Simulation summary

According to DFT (PBEsol), PbMnSc [P6<sub>3</sub>/mmc, No. 194] has a mean atomic volume of 19.1 Å3/atom.